## RuCoNiSi6 (space group P3m1), +3.6% shear strain between [1-100] and [11-20]
revPBE results
calculated bandgap: 0.00 eV

## Nb2TiC3 (space group Immm)
PBE+rVV10L results
calculated bandgap: 0.00 eV

## BaAg2ZrTe4 (space group Cmm2), +3% axial strain along [100] at fixed cross-section
HSE03 results
calculated bandgap: 1.83 eV

## Ga2AlP3 (space group I-4m2), +0.5% axial strain in the [100] direction
HSE06@PBE results
calculated bandgap: 2.25 eV